Computed values

ZrTaSe2Te2 (space group P-3m1), Nb substituting for Ta, 25% Nb by HSE06+D3(BJ) -> density of states within about 0.4 eV of the Fermi level 0.329 states/eV per atom
CaLa<sub>2</sub>Cu<sub>2</sub>Al<sub>7</sub> (space group C2/m), neutral Ca<sub>La</sub> center, 36-atom supercell by HISS -> density of states within about 0.4 eV of the Fermi level 0.326 states/eV per atom